Relaxed structures from a DFT study of O2 adsorbed on fluorinated monoclinic ZrO2(001), with 7.5 bridging F per nm²

They can include metastable forms and reference structures, such as a clean host or a free molecule. Learned potentials proposed many of the starting structures, and made any amorphous part.

A slab (F16O58Zr32, net moment 2 μB), relaxed in r2SCAN+rVV10 with the first 28 atoms held:
106
Lattice="10.2553 0 0 0 10.4642 0 0 0 27" pbc="T T F"
F 4.083 1.177 5
F 9.21 1.177 5.001
F 4.082 6.41 5.001
F 9.21 6.41 5
O 4.286 3.775 5.25
O 9.414 3.775 5.249
O 4.287 9.007 5.25
O 9.413 9.007 5.25
F 1.43 0.992 5.605
F 6.557 0.99 5.606
F 1.429 6.222 5.605
F 6.558 6.223 5.606
Zr 3.063 4.962 6.159
Zr 8.192 4.962 6.159
Zr 3.063 10.194 6.159
Zr 8.191 10.194 6.16
Zr 0.015 2.413 6.381
Zr 5.142 2.413 6.381
Zr 0.015 7.645 6.381
Zr 5.143 7.645 6.382
O 1.687 3.578 6.772
O 6.816 3.578 6.772
O 1.687 8.81 6.772
O 6.815 8.811 6.773
O 3.662 1.249 7.48
O 8.789 1.249 7.48
O 3.662 6.481 7.479
O 8.79 6.48 7.48
O 4.071 3.919 7.796
O 9.2 3.919 7.796
O 4.07 9.152 7.798
O 9.2 9.151 7.797
O 0.893 1.598 8.278
O 6.019 1.6 8.278
O 0.893 6.831 8.277
O 6.021 6.831 8.277
Zr 2.493 2.801 8.704
Zr 7.621 2.8 8.703
Zr 2.491 8.034 8.706
Zr 7.621 8.033 8.704
Zr 4.766 0.229 9.134
Zr 9.896 0.228 9.135
Zr 4.765 5.461 9.133
Zr 9.893 5.461 9.133
O 1.285 4.242 9.496
O 6.412 4.241 9.497
O 1.288 9.474 9.502
O 6.416 9.477 9.493
O 3.197 1.334 10.089
O 8.326 1.334 10.088
O 3.197 6.567 10.088
O 8.325 6.566 10.087
O 3.653 3.883 10.389
O 8.779 3.885 10.389
O 3.654 9.117 10.396
O 8.784 9.116 10.39
O 0.436 0.972 10.989
O 5.562 0.971 10.988
O 0.437 6.208 10.984
O 5.561 6.204 10.984
Zr 2.089 4.99 11.343
Zr 7.214 4.988 11.343
Zr 7.216 10.219 11.343
Zr 2.094 10.225 11.354
Zr 4.354 2.42 11.777
Zr 9.479 2.421 11.773
Zr 4.355 7.654 11.776
Zr 9.489 7.656 11.775
O 0.836 3.611 12.184
O 5.968 3.607 12.19
O 0.849 8.838 12.192
O 5.981 8.824 12.175
O 2.771 1.307 12.697
O 7.889 1.3 12.693
O 2.768 6.538 12.694
O 7.904 6.533 12.69
O 3.198 3.977 12.986
O 8.327 3.972 12.989
O 3.208 9.216 13.006
O 8.334 9.205 12.989
O 0 1.672 13.714
O 5.135 1.67 13.724
O 0.019 6.9 13.723
O 5.15 6.883 13.712
Zr 1.696 2.805 14.082
Zr 6.831 2.8 14.088
Zr 1.712 8.036 14.094
Zr 6.84 8.022 14.078
Zr 8.9 0.269 14.329
Zr 3.776 5.498 14.328
Zr 8.907 5.5 14.327
Zr 3.771 0.281 14.364
F 0.31 4.26 14.847
F 5.436 4.252 14.847
F 0.308 9.491 14.842
F 5.434 9.452 14.804
O 2.488 1.437 15.241
O 2.555 6.68 15.249
O 7.683 6.678 15.248
O 7.672 1.447 15.25
F 2.782 4.028 15.469
F 7.904 4.035 15.472
F 2.778 9.265 15.493
F 7.893 9.271 15.472
O 4.896 0.918 16.726
O 5.704 0.28 17.35

A slab (F16O58Zr32, net moment 2 μB), relaxed in r2SCAN+rVV10 with the first 28 atoms held:
106
Lattice="10.2553 0 0 0 10.4642 0 0 0 27" pbc="T T F"
F 4.083 1.177 5
F 9.21 1.177 5.001
F 4.082 6.41 5.001
F 9.21 6.41 5
O 4.286 3.775 5.25
O 9.414 3.775 5.249
O 4.287 9.007 5.25
O 9.413 9.007 5.25
F 1.43 0.992 5.605
F 6.557 0.99 5.606
F 1.429 6.222 5.605
F 6.558 6.223 5.606
Zr 3.063 4.962 6.159
Zr 8.192 4.962 6.159
Zr 3.063 10.194 6.159
Zr 8.191 10.194 6.16
Zr 0.015 2.413 6.381
Zr 5.142 2.413 6.381
Zr 0.015 7.645 6.381
Zr 5.143 7.645 6.382
O 1.687 3.578 6.772
O 6.816 3.578 6.772
O 1.687 8.81 6.772
O 6.815 8.811 6.773
O 3.662 1.249 7.48
O 8.789 1.249 7.48
O 3.662 6.481 7.479
O 8.79 6.48 7.48
O 4.071 3.919 7.796
O 9.2 3.919 7.796
O 4.07 9.152 7.798
O 9.2 9.151 7.796
O 0.893 1.598 8.278
O 6.019 1.6 8.279
O 0.893 6.831 8.277
O 6.02 6.831 8.278
Zr 2.493 2.801 8.704
Zr 7.621 2.801 8.703
Zr 2.491 8.034 8.705
Zr 7.621 8.033 8.704
Zr 4.766 0.229 9.135
Zr 9.896 0.228 9.135
Zr 4.766 5.461 9.133
Zr 9.893 5.461 9.133
O 1.286 4.242 9.496
O 6.412 4.241 9.497
O 1.287 9.474 9.501
O 6.415 9.477 9.494
O 3.197 1.334 10.089
O 8.326 1.334 10.088
O 3.198 6.566 10.087
O 8.325 6.566 10.087
O 3.653 3.883 10.39
O 8.779 3.885 10.389
O 3.654 9.117 10.395
O 8.783 9.116 10.39
O 0.436 0.972 10.989
O 5.561 0.97 10.991
O 0.436 6.208 10.985
O 5.561 6.203 10.985
Zr 2.089 4.99 11.343
Zr 7.215 4.989 11.343
Zr 7.217 10.219 11.343
Zr 2.094 10.224 11.352
Zr 4.354 2.421 11.778
Zr 9.479 2.421 11.773
Zr 4.356 7.654 11.776
Zr 9.488 7.657 11.775
O 0.838 3.61 12.183
O 5.97 3.605 12.189
O 0.849 8.838 12.191
O 5.979 8.826 12.176
O 2.772 1.306 12.697
O 7.889 1.301 12.692
O 2.768 6.538 12.693
O 7.902 6.533 12.69
O 3.198 3.978 12.986
O 8.329 3.973 12.989
O 3.207 9.214 13.003
O 8.333 9.206 12.988
O 0.002 1.673 13.713
O 5.133 1.675 13.732
O 0.017 6.901 13.723
O 5.147 6.888 13.714
Zr 1.696 2.805 14.082
Zr 6.834 2.802 14.087
Zr 1.711 8.035 14.093
Zr 6.838 8.025 14.081
Zr 8.901 0.269 14.329
Zr 3.776 5.5 14.328
Zr 8.906 5.502 14.328
Zr 3.77 0.278 14.36
F 0.313 4.262 14.846
F 5.441 4.261 14.842
F 0.31 9.493 14.84
F 5.434 9.458 14.808
O 2.487 1.435 15.24
O 7.676 1.45 15.249
O 2.55 6.677 15.249
O 7.681 6.679 15.248
F 2.791 4.022 15.472
F 7.905 4.036 15.473
F 2.778 9.263 15.49
F 7.897 9.271 15.47
O 4.894 0.909 16.734
O 5.093 2.057 17.042

A slab (F16O58Zr32, net moment 2 μB), relaxed in r2SCAN+rVV10 with the first 28 atoms held:
106
Lattice="10.2553 0 0 0 10.4642 0 0 0 27" pbc="T T F"
F 4.083 1.177 5
F 9.21 1.177 5.001
F 4.082 6.41 5.001
F 9.21 6.41 5
O 4.286 3.775 5.25
O 9.414 3.775 5.249
O 4.287 9.007 5.25
O 9.413 9.007 5.25
F 1.43 0.992 5.605
F 6.557 0.99 5.606
F 1.429 6.222 5.605
F 6.558 6.223 5.606
Zr 3.063 4.962 6.159
Zr 8.192 4.962 6.159
Zr 3.063 10.194 6.159
Zr 8.191 10.194 6.16
Zr 0.015 2.413 6.381
Zr 5.142 2.413 6.381
Zr 0.015 7.645 6.381
Zr 5.143 7.645 6.382
O 1.687 3.578 6.772
O 6.816 3.578 6.772
O 1.687 8.81 6.772
O 6.815 8.811 6.773
O 3.662 1.249 7.48
O 8.789 1.249 7.48
O 3.662 6.481 7.479
O 8.79 6.48 7.48
O 4.07 3.92 7.798
O 9.2 3.919 7.796
O 4.071 9.151 7.796
O 9.199 9.151 7.796
O 0.892 1.599 8.277
O 6.02 1.599 8.277
O 0.893 6.83 8.278
O 6.019 6.832 8.279
Zr 2.491 2.801 8.705
Zr 7.621 2.801 8.703
Zr 2.493 8.033 8.704
Zr 7.621 8.033 8.703
Zr 4.766 0.229 9.133
Zr 9.893 0.229 9.133
Zr 4.765 5.461 9.135
Zr 9.896 5.46 9.135
O 1.288 4.242 9.501
O 6.415 4.245 9.494
O 1.286 9.475 9.496
O 6.412 9.473 9.497
O 3.197 1.334 10.088
O 8.325 1.334 10.087
O 3.197 6.566 10.088
O 8.326 6.566 10.088
O 3.654 3.885 10.396
O 8.784 3.883 10.39
O 3.653 9.115 10.39
O 8.779 9.117 10.389
O 0.436 0.975 10.985
O 5.561 0.971 10.985
O 0.436 6.204 10.989
O 5.561 6.202 10.99
Zr 7.216 4.987 11.343
Zr 2.089 10.222 11.343
Zr 7.215 10.221 11.343
Zr 2.094 4.992 11.353
Zr 4.356 2.422 11.776
Zr 9.488 2.424 11.775
Zr 4.354 7.653 11.778
Zr 9.479 7.653 11.773
O 0.849 3.606 12.191
O 5.979 3.594 12.177
O 0.838 8.841 12.183
O 5.969 8.838 12.189
O 2.769 1.306 12.693
O 7.903 1.301 12.69
O 2.772 6.538 12.696
O 7.89 6.533 12.692
O 3.207 3.982 13.004
O 8.333 3.974 12.988
O 3.198 9.21 12.986
O 8.328 9.205 12.989
O 0.017 1.669 13.723
O 5.147 1.654 13.714
O 0.001 6.906 13.714
O 5.133 6.907 13.73
Zr 1.711 2.802 14.093
Zr 6.838 2.792 14.081
Zr 1.696 8.036 14.082
Zr 6.835 8.034 14.087
Zr 3.776 0.267 14.327
Zr 8.907 0.269 14.328
Zr 8.901 5.501 14.329
Zr 3.771 5.509 14.36
F 5.435 4.225 14.809
F 0.311 4.261 14.84
F 0.314 9.494 14.846
F 5.441 9.49 14.844
O 2.55 1.444 15.248
O 7.68 1.445 15.247
O 2.487 6.666 15.239
O 7.672 6.679 15.248
F 2.779 4.03 15.491
F 7.899 4.035 15.47
F 2.791 9.254 15.472
F 7.907 9.265 15.473
O 4.885 6.132 16.738
O 5.07 7.278 17.061

A slab (F16O58Zr32, net moment 2 μB), relaxed in r2SCAN+rVV10 with the first 28 atoms held:
106
Lattice="10.2553 0 0 0 10.4642 0 0 0 27" pbc="T T F"
F 4.083 1.177 5
F 9.21 1.177 5.001
F 4.082 6.41 5.001
F 9.21 6.41 5
O 4.286 3.775 5.25
O 9.414 3.775 5.249
O 4.287 9.007 5.25
O 9.413 9.007 5.25
F 1.43 0.992 5.605
F 6.557 0.99 5.606
F 1.429 6.222 5.605
F 6.558 6.223 5.606
Zr 3.063 4.962 6.159
Zr 8.192 4.962 6.159
Zr 3.063 10.194 6.159
Zr 8.191 10.194 6.16
Zr 0.015 2.413 6.381
Zr 5.142 2.413 6.381
Zr 0.015 7.645 6.381
Zr 5.143 7.645 6.382
O 1.687 3.578 6.772
O 6.816 3.578 6.772
O 1.687 8.81 6.772
O 6.815 8.811 6.773
O 3.662 1.249 7.48
O 8.789 1.249 7.48
O 3.662 6.481 7.479
O 8.79 6.48 7.48
O 4.071 3.919 7.796
O 9.2 3.919 7.796
O 4.071 9.152 7.796
O 9.198 9.151 7.798
O 0.892 1.599 8.278
O 6.02 1.599 8.278
O 0.893 6.83 8.277
O 6.02 6.832 8.278
Zr 2.493 2.8 8.703
Zr 7.621 2.801 8.704
Zr 2.493 8.033 8.703
Zr 7.619 8.034 8.706
Zr 4.768 0.228 9.135
Zr 9.893 0.229 9.135
Zr 4.765 5.461 9.133
Zr 9.893 5.461 9.133
O 1.285 4.241 9.497
O 6.413 4.243 9.496
O 1.287 9.476 9.494
O 6.415 9.474 9.501
O 3.199 1.334 10.088
O 8.325 1.334 10.089
O 3.197 6.566 10.086
O 8.325 6.566 10.088
O 3.652 3.885 10.389
O 8.781 3.883 10.39
O 3.656 9.116 10.39
O 8.782 9.117 10.396
O 0.433 0.971 10.99
O 5.563 0.972 10.989
O 0.434 6.204 10.985
O 5.564 6.207 10.985
Zr 2.087 4.989 11.343
Zr 7.217 4.99 11.343
Zr 2.089 10.219 11.343
Zr 7.221 10.224 11.353
Zr 4.352 2.421 11.773
Zr 9.481 2.421 11.777
Zr 4.36 7.657 11.775
Zr 9.483 7.654 11.776
O 0.841 3.606 12.189
O 5.965 3.609 12.183
O 0.852 8.826 12.177
O 5.977 8.838 12.191
O 2.762 1.302 12.692
O 7.899 1.306 12.696
O 2.775 6.533 12.69
O 7.896 6.538 12.693
O 3.201 3.973 12.988
O 8.326 3.977 12.986
O 3.205 9.206 12.988
O 8.335 9.214 13.004
O 0.005 1.674 13.729
O 5.128 1.674 13.714
O 0.02 6.886 13.713
O 5.145 6.901 13.723
Zr 1.707 2.801 14.086
Zr 6.824 2.804 14.082
Zr 1.71 8.025 14.081
Zr 6.838 8.035 14.093
Zr 3.772 0.269 14.329
Zr 3.779 5.501 14.328
Zr 8.904 5.499 14.327
Zr 8.899 0.278 14.36
F 0.313 4.259 14.844
F 5.441 4.263 14.845
F 0.307 9.456 14.809
F 5.438 9.493 14.839
O 2.543 1.446 15.248
O 7.615 1.434 15.24
O 2.552 6.677 15.247
O 7.678 6.676 15.248
F 2.78 4.033 15.472
F 7.918 4.022 15.471
F 2.771 9.268 15.47
F 7.906 9.263 15.491
O 10.013 0.894 16.736
O 10.199 2.039 17.058

A slab (F16O58Zr32, net moment 2 μB), relaxed in r2SCAN+rVV10 with the first 28 atoms held:
106
Lattice="10.2553 0 0 0 10.4642 0 0 0 27" pbc="T T F"
F 4.083 1.177 5
F 9.21 1.177 5.001
F 4.082 6.41 5.001
F 9.21 6.41 5
O 4.286 3.775 5.25
O 9.414 3.775 5.249
O 4.287 9.007 5.25
O 9.413 9.007 5.25
F 1.43 0.992 5.605
F 6.557 0.99 5.606
F 1.429 6.222 5.605
F 6.558 6.223 5.606
Zr 3.063 4.962 6.159
Zr 8.192 4.962 6.159
Zr 3.063 10.194 6.159
Zr 8.191 10.194 6.16
Zr 0.015 2.413 6.381
Zr 5.142 2.413 6.381
Zr 0.015 7.645 6.381
Zr 5.143 7.645 6.382
O 1.687 3.578 6.772
O 6.816 3.578 6.772
O 1.687 8.81 6.772
O 6.815 8.811 6.773
O 3.662 1.249 7.48
O 8.789 1.249 7.48
O 3.662 6.481 7.479
O 8.79 6.48 7.48
O 4.07 3.92 7.798
O 9.2 3.919 7.796
O 4.071 9.151 7.796
O 9.199 9.151 7.796
O 0.892 1.599 8.277
O 6.02 1.599 8.277
O 0.893 6.83 8.278
O 6.019 6.832 8.279
Zr 2.491 2.801 8.705
Zr 7.621 2.801 8.703
Zr 2.493 8.033 8.704
Zr 7.621 8.033 8.703
Zr 4.766 0.229 9.133
Zr 9.893 0.229 9.133
Zr 4.765 5.461 9.135
Zr 9.896 5.46 9.135
O 1.288 4.242 9.501
O 6.415 4.245 9.494
O 1.286 9.475 9.496
O 6.412 9.473 9.497
O 3.197 1.334 10.087
O 8.325 1.334 10.087
O 3.197 6.566 10.088
O 8.326 6.566 10.088
O 3.654 3.885 10.396
O 8.783 3.884 10.39
O 3.653 9.115 10.39
O 8.779 9.117 10.389
O 0.436 0.975 10.985
O 5.561 0.971 10.985
O 0.436 6.204 10.989
O 5.561 6.202 10.99
Zr 7.216 4.987 11.343
Zr 2.089 10.223 11.343
Zr 7.215 10.221 11.343
Zr 2.094 4.992 11.353
Zr 4.356 2.422 11.776
Zr 9.488 2.425 11.775
Zr 4.354 7.653 11.778
Zr 9.479 7.653 11.773
O 0.849 3.606 12.191
O 5.979 3.594 12.177
O 0.838 8.842 12.183
O 5.969 8.838 12.189
O 2.768 1.306 12.693
O 7.903 1.301 12.69
O 2.771 6.539 12.696
O 7.89 6.534 12.692
O 3.207 3.982 13.004
O 8.333 3.974 12.988
O 3.198 9.21 12.986
O 8.329 9.206 12.989
O 0.017 1.669 13.723
O 5.147 1.655 13.713
O 0 6.906 13.714
O 5.132 6.907 13.73
Zr 1.711 2.803 14.093
Zr 6.838 2.793 14.081
Zr 1.696 8.036 14.081
Zr 6.835 8.034 14.087
Zr 3.776 0.267 14.327
Zr 8.906 0.269 14.328
Zr 8.901 5.501 14.328
Zr 3.771 5.51 14.361
F 5.435 4.225 14.808
F 0.311 4.261 14.84
F 0.314 9.495 14.845
F 5.441 9.492 14.843
O 2.55 1.444 15.248
O 7.68 1.445 15.247
O 2.486 6.666 15.239
O 7.672 6.679 15.248
F 2.779 4.03 15.491
F 7.899 4.036 15.47
F 2.791 9.254 15.472
F 7.908 9.265 15.473
O 4.889 6.135 16.734
O 5.087 7.28 17.053
